Simulation summary

With r2SCAN, we obtain for ZnRh5Sc2Si2 in P4/mbm a mean Sc Bader volume of 10.4 Å^3, a mean Rh Bader volume of 19.1 Å^3, a mean Zn Bader volume of 12.6 Å^3 and a mean Si Bader volume of 9.9 Å^3.